compound  symmetry  method  proportion of tin s states at the bottom of the conduction band [%]
orthorhombic tin(II) tungstate  #52  r2SCAN meta-GGA  0.00